DFT results

Crystal, Space group, System, Method, Result
EuSnSeTe, R-3m, -, AM05+U+SOC, maximum site-projected spin moment 6.725 Bohr magnetons; largest single-atom μ_orb (magnitude) 0.020 Bohr magnetons
Ca3In2Al, Cmmm, -, DFT (r2SCAN), heat of formation -0.45 eV per atom
ZrTiV2S8, C2/m, -, DFT (r2SCAN), calculated E_gap 0.00 eV
Zr4Ti2O3, C2/m, -, DFT-PBEsol, DOS within ~0.4 eV of EF 0.440 states/eV per atom; Hill shear modulus 90.39 GPa; polycrystalline Young's modulus (Hill) 231.6 GPa; highest phonon frequency at q = 0 for the cell used in the calculation 461.4 cm^-1; alloy formation enthalpy from the P-3m1 parent compounds Ti2O and Zr2O 58.36 meV per atom; ν_VRH 0.281
SrCaRh4Sn4, Cmmm, "+3% uniaxial strain along [001], other dimensions held", PET-OMAD-S (machine-learned potential), strain energy Es 7.690 meV per atom; applied uniaxial stress (σ > 0 for tension) 3.564 GPa
FeSc3N, Pm-3m, -, SCAN, atomic volume 16.7 A^3/atom
SrZn2Y, Fm-3m, -, rMS-RPBEl, atomic volume 26.2 A^3/atom
MgCdZn3S5, R3m, +2% uniaxial strain along [1-100], TASK, calculated E_gap 3.32 eV